Calculated properties

Compound	Symmetry	Method	Result
Na2PdH6	Fm-3m	r²SCAN shifted to the HSE06 gap	photon energy at which the direct absorption coefficient reaches 10 μm⁻¹ 4.77 eV; linear absorption coefficient (direct transitions, 589 nm) 0.00 per μm; ideal PCE at 0.5 μm absorber thickness (direct transitions only) 0.0 %
Au2F5	C2/c	r²SCAN shifted to the HSE06 gap	photon energy at which the direct absorption coefficient reaches 10 μm⁻¹ 0.96 eV; ideal PCE at 0.5 μm absorber thickness (direct transitions only) 24.4 %
Cs2NaScH6	Fm-3m	r²SCAN shifted to the HSE06 gap	photon energy at which the direct absorption coefficient reaches 10 μm⁻¹ 4.37 eV; linear absorption coefficient (direct transitions, 589 nm) 0.00 per μm; ideal PCE at 0.5 μm absorber thickness (direct transitions only) 0.0 %
Li6O5AsI	F-43m, #216	r²SCAN shifted to the HSE06 gap	photon energy at which the direct absorption coefficient reaches 10 μm⁻¹ 6.62 eV; linear absorption coefficient (direct transitions, 589 nm) 0.00 per μm; ideal PCE at 0.5 μm absorber thickness (direct transitions only) 0.0 %
TiTl2Cl6	Fm-3m, #225	r²SCAN+rVV10 shifted to the HSE06 gap	photon energy at which the direct absorption coefficient reaches 10 μm⁻¹ 3.60 eV; linear absorption coefficient (direct transitions, 589 nm) 0.00 per μm; ideal PCE at 0.5 μm absorber thickness (direct transitions only) 1.7 %
C10H4Cl2N4S4	P2_1/c, #14	r²SCAN+rVV10 shifted to the HSE06 gap	photon energy at which the direct absorption coefficient reaches 10 μm⁻¹ 2.12 eV; ideal PCE at 0.5 μm absorber thickness (direct transitions only) 19.6 %
IrSrRbH6	F-43m, #216	r²SCAN shifted to the HSE06 gap	photon energy at which the direct absorption coefficient reaches 10 μm⁻¹ 5.37 eV; linear absorption coefficient (direct transitions, 589 nm) 0.00 per μm; ideal PCE at 0.5 μm absorber thickness (direct transitions only) 0.0 %
InYFr2Cl6	Fm-3m, #225	r²SCAN+rVV10 shifted to the HSE06 gap	photon energy at which the direct absorption coefficient reaches 10 μm⁻¹ 4.37 eV; linear absorption coefficient (direct transitions, 589 nm) 0.00 per μm; ideal PCE at 0.5 μm absorber thickness (direct transitions only) 0.0 %
C3H3LiMnO6	P2_13, #198	r²SCAN+U+rVV10 shifted to the HSE06 gap	photon energy at which the direct absorption coefficient reaches 10 μm⁻¹ 6.66 eV; linear absorption coefficient (direct transitions, 589 nm) 0.00 per μm; ideal PCE at 0.5 μm absorber thickness (direct transitions only) 0.0 %
Bi3TlF10	Fm-3m, #225	r²SCAN shifted to the HSE06 gap	photon energy at which the direct absorption coefficient reaches 10 μm⁻¹ 5.88 eV; linear absorption coefficient (direct transitions, 589 nm) 0.00 per μm; ideal PCE at 0.5 μm absorber thickness (direct transitions only) 0.0 %
Bi2Ti2O7	Fd-3m	r²SCAN shifted to the HSE06 gap+SOC	photon energy at which the direct absorption coefficient reaches 10 μm⁻¹ 3.77 eV; linear absorption coefficient (direct transitions, 589 nm) 0.00 per μm; ideal PCE at 0.5 μm absorber thickness (direct transitions only) 1.2 %
LuNaCs2At6	Fm-3m, #225	r²SCAN+rVV10 shifted to the HSE06 gap	photon energy at which the direct absorption coefficient reaches 10 μm⁻¹ 3.94 eV; linear absorption coefficient (direct transitions, 589 nm) 0.00 per μm; ideal PCE at 0.5 μm absorber thickness (direct transitions only) 0.5 %
RhBa2OF6	Cc, #9	r²SCAN shifted to the HSE06 gap	photon energy at which the direct absorption coefficient reaches 10 μm⁻¹ 1.83 eV; ideal PCE at 0.5 μm absorber thickness (direct transitions only) 25.5 %
PtCs2H6	Fm-3m, #225	r²SCAN shifted to the HSE06 gap	photon energy at which the direct absorption coefficient reaches 10 μm⁻¹ 5.29 eV; linear absorption coefficient (direct transitions, 589 nm) 0.00 per μm; ideal PCE at 0.5 μm absorber thickness (direct transitions only) 0.0 %
Ba2LaSbO6	Fm-3m	r²SCAN shifted to the HSE06 gap	photon energy at which the direct absorption coefficient reaches 10 μm⁻¹ 6.68 eV; linear absorption coefficient (direct transitions, 589 nm) 0.00 per μm; ideal PCE at 0.5 μm absorber thickness (direct transitions only) 0.0 %
sodalite (Al3Na4Si3O12Cl)	-	r²SCAN shifted to the HSE06 gap	photon energy at which the direct absorption coefficient reaches 10 μm⁻¹ 7.92 eV; linear absorption coefficient (direct transitions, 589 nm) 0.00 per μm; ideal PCE at 0.5 μm absorber thickness (direct transitions only) 0.0 %